DFT results

α-Ga2O3 (R-3c) containing 1.3×10²¹ cm⁻³ substitutional Si on Ga sites (3.12% site fraction), periodically repeated neutral dopants, lattice constants fixed at the undoped r2SCAN values, no SOC | DFT (r2SCAN) (remark: the same calculation in HSE06 missed its lab check) | c-axis optical effective mass of the undoped host at the same electron density in the rigid-band approximation: 0.454 mₑ | optical mass tensor component normal to c for undoped host bands rigidly filled to the same electron density: 0.431 mₑ
F on N's site with added H near the interface of SiO2 on the polar faces of GaN, interface 1 (SiO2 on Ga-polar GaN(0001)), 3.2 Å into the GaN | DFT (r2SCAN) (remark: one site in one model; not checked against measurements) | binding energy of H (positive for bound) referenced to the H interstitial 4.8 Å deep in GaN, EF at midgap of GaN: 0.60 eV | ΔEb (positive if bound) with respect to H_i 4.8 Å deep in the GaN, EF = E_CBM(GaN): 1.84 eV
a-HfO2 with OH coverage of 6.7 nm⁻², Si atom (bonded to 2 F, and to O of the surface) of intact adsorbed SiF2, surface coverage 0.84 nm⁻² | HSE06 ΔSCF on r2SCAN+rVV10 geometries (remark: its lab check passed, but had no case like this; one small patch, and a learned potential made the glass) | Si 2p3/2 BE (vs. E_vac of the adsorbate-free surface, one-point calibration to experiment): 106.83 eV
protolytic elimination of HCl from Ti(CH3O)2Cl2 + CH3OH to form Ti(CH3O)3Cl in the gas phase | ωB97M-V//ωB97X-D3(BJ) (remark: this method missed its lab check on transition metals' reaction enthalpies) | 298 K reaction enthalpy: 12.9 kJ mol⁻¹ | ΔrG(100 °C, 1 bar): 21.6 kJ mol⁻¹ | ΔrG(200 °C, 1 bar): 24.3 kJ mol⁻¹ | ΔrG(300 °C, 1 bar): 27.1 kJ mol⁻¹ | ΔrG(400 °C, 1 bar): 29.8 kJ mol⁻¹
adsorbed RuF4 on Al/Ru-terminated RuAl(110) | rev-vdW-DF2 (remark: this method missed its lab check on binding energies; some starts fell apart, so it may be short-lived) | adsorption free energy in the harmonic approximation at 200 °C and 10 Pa: -3.76 eV | adsorption free energy in the harmonic approximation at 300 °C and 10 Pa: -3.46 eV | adsorption free energy in the harmonic approximation at 400 °C and 10 Pa: -3.16 eV
monoclinic O2Zr, Pd(Zr) defect, spin-polarized, total moment 1 μB at charge state -3 and 0 μB at charge state -4 | DFT (r2SCAN) (remark: it has rearranged away from the named sites; a lower electronic state was found; the host also self-traps holes; such energies were too low in their lab check) | vertical emission energy for radiative hole capture at charge state -4: 1.95 eV
layered hexagonal GaN doped with 33.3 cat% Lu, held flat, film constrained in plane to the (0001) net of the wurtzite phase, equibiaxial strain 0%, alloy modeled by one Ga32Lu16N48 SQS | DFT (LDA) (remark: not checked against measurements) | energy relative to the wz film: 338.2 meV per formula unit
adsorbate-free AlN(10-10), neutral Sb atom on N's site, 1.23 nm² supercell | r2SCAN+rVV10 | mean bond length ⟨d(Sb–host)⟩ for Sb at a site in the 6th atomic layer: 2.52 angstrom